Simulation summary

Crystal & Space group & Method & Result \\
\hline
cubic francium silver molybdenum chloride (Fr$_{2}$AgMoCl$_{6}$) & Fm-3m, no. 225 & r2SCAN+U+rVV10 & electron density-of-states effective mass 0.53 m_e; N$_{C}$ (300 K) 9.6e+18 cm⁻³; gap to the next-higher conduction band in the same spin channel 0.32 eV; hole effective mass 4.1 m_e; density of states effective mass of holes 5.8 m_e; N$_{V}$ (300 K) 3.5e+20 cm⁻³ \\
MgFeCrO4 & Imma & r2SCAN+U & effective electron mass in the a direction 0.90 m_e; conduction-band effective mass along b 16 m_e; electron effective mass along [001] 38 m_e \\